Crystal; Space group; Method; Remark; top zone-centre optical mode [cm-1]
rhombohedral Al3B2N3As2; No. 160; PET-MAD-S 1.6 (machine-learned potential); without LO-TO splitting; 971
hexagonal Co4PtCu; No. 174; r2SCAN; without LO-TO splitting; 268